Calculated properties

We ran r2SCAN+rVV10 on amorphous Si50Ta50 oxide (remark: a learned potential made the glass) and found that its Born effective charge averaged over O atoms is -2.06 e, its Born effective charge averaged over Si atoms is 3.74 e and its Born effective charge averaged over Ta atoms is 5.52 e.

We ran r2SCAN+rVV10 on amorphous B62La24Si7Ti7 oxide (remark: a learned potential made the glass) and found that its density ρ is 3.659 g/cm^3, its elastic modulus (E) is 60.665 GPa, its average number of nearest neighbors per cation is 4.506, its mean nearest-neighbour bond distance is 1.931 Å and its per-atom formation energy is -2.968 eV atom⁻¹.